According to DFT-LDA, rhombohedral K2InBiI6 (R3, rhombohedral) has a formation enthalpy of -1.14 eV atom⁻¹. At the rev-vdW-DF2 level, NS3F (Pc) shows a calculated energy gap of 1.70 eV. According to DFT-LDA, trigonal Mg3SSe2 (P3m1, trigonal) has a calculated energy gap of 2.50 eV. At the MACE-MPA-0 (machine-learned potential) level, orthorhombic CdTeO4 (Pmn21, orthorhombic) shows a Voigt–Reuss–Hill shear modulus of 16.41 GPa, a modulus of elasticity (Hill average) of 43.44 GPa, a ν_VRH of 0.323, an aggregate compressional wave velocity V_P of 3.392 km/s, a shear sound speed (polycrystalline) of 1.733 km/s and a Debye characteristic temperature from elastic data of 232.3 K. According to PET-OMat-S (machine-learned potential), trigonal Hf3ZrBi2P2 (P3m1, trigonal) has a volume of 21.7 Å³ per atom. According to HISS, cubic UBi (Fm-3m, cubic) has a calculated energy gap of 0.00 eV. According to MACE-MPA-0 (machine-learned potential), TiPt9Cu2 (P4/mmm) has a volume of 14.9 Å³ per atom. At the HSE06 hybrid DFT level, orthorhombic Co2Pd2Cu3 (Imm2, orthorhombic) (remark: doubtful: it includes the strain energy of another functional's geometry) shows a formation enthalpy of -0.13 eV atom⁻¹. At the HSE03 level, beta-Po shows a calculated energy gap of 0.00 eV. Experiment gives Po (R-3m) a band gap of 0 eV (β, simple rhombohedral, metallic, no gap). At the PET-MAD-S 1.6 (machine-learned potential) level, orthorhombic Au3In2 (Fddd, orthorhombic) (remark: without LO-TO splitting) shows an ω_max(Γ) of 160 1/cm. At the r2SCAN meta-GGA level, Ti2PdNiSi4 (Pm) (on the lattice of Hf2PdNiSi4) shows a density of states N(E) averaged over approximately E_F ± 0.2 eV of 0.586 states/eV per atom. According to GAM, tetragonal NaPrRuH6 (P42/mmc, tetragonal) has a net magnetization of 0.22 μB per atom.